[PBE0] Ba5Si8O21 in C2/c: formation energy per atom = -3.08 eV per atom
[r²SCAN] La2MgBi in Fm-3m: formation energy per atom = -0.48 eV per atom